Simulation summary

PBEsol predicts that neodymium tantalate (space group I222) has a formation energy of -3.17 eV/atom.
r2SCAN gives Au5Ba3Mg (space group Pnma) a formation energy of -0.75 eV/atom.
r2SCAN gives C2ScTc (space group R3m) a formation energy of -0.35 eV/atom.
r2SCAN predicts that Mg15ZnS16 (space group Cmm2) has a formation energy of -1.60 eV/atom.
r2SCAN gives Hf2Co3Be (space group R-3m) a formation energy of -0.26 eV/atom.
r2SCAN predicts that Si14V5 (space group C2) has a formation energy of -0.19 eV/atom.
r2SCAN predicts that CrSi8Ti2V (space group P3221) has a formation energy of -0.41 eV/atom.
r2SCAN predicts that ScSn (space group Cmcm) has a formation energy of -0.66 eV/atom.